First-principles data

With HSE06 hybrid DFT, we obtain for a neutral vacancy on the Al sublattice (next to 1 As and 3 P) in In2Al2P3As (space group Cm) (32-atom simulation cell) a calculated widest gap in the density of states around EF of 1.175 eV and a calculated HOMO-LUMO gap of 0.000 eV. With r2SCAN meta-GGA, we obtain for a neutral N interstitial in Pd5AuCu2 (space group I4/mmm) (32-atom cell, from the pure elements) a ΔEf of 1.80 eV. Calculations on the MgZrAl (10-10) surface (space group P-62m) (20.4-Å-thick slab) with r2SCAN meta-GGA yield an E_surf of 1.60 J m⁻². With AM05, we obtain for Bi substituting for Si in CaHfSiO5 (space group C2/c) (1 in 4) a M_tot per cell of 0.999 Bohr magnetons and a maximum atom-resolved spin moment of 0.221 Bohr magnetons.